Simulation summary

Formula; Case; Functional; Remark; Transition state (TS) energy with the non-interacting neutral passivated defect and H2 gas molecule as the reference [eV]
a Ge dangling bond (backed by three Ge) near the interface of Al2O3 on Ge(001); 0.7 Å into the Ge from interface 1, the upper (001) face of Ge against Al2O3, total charge 0, reaction: Ge-H + H′2 → Ge-H′ + HH′; r2SCAN+rVV10; "one path at one site in one model; an end point may not be fully relaxed; more than one step, with one saddle converged; HSE06 and r2SCAN have different tops; not checked against measurements"; 0.85